formula  space group  case  functional  remark  result
tungsten molybdenum oxide WMoO6  No. 6  -  optB88-vdW  doubtful  electron effective mass 0.72 m_e
Ta6C2N  No. 149  V(C)⁰ (site 1 of 2), 27-atom cell, from the pure elements  SCAN  doubtful: it includes the strain energy of another functional's geometry  formation energy 2.64 eV
HfPbNP  No. 160  sheet, 3 layers  PBE+D3(BJ)  doubtful  E_vac − EF 5.01 eV
gallium aluminum antimonide GaAlSb2  No. 26  -  DFT (r2SCAN)  -  unit-cell edge length a 4.345 Å; cell length b 7.512 Å; cell length c 7.158 Å; D_calc 4.837 g/cm3; nearest-neighbor distance averaged over all atoms 2.660 Å; min. internuclear distance 2.655 Å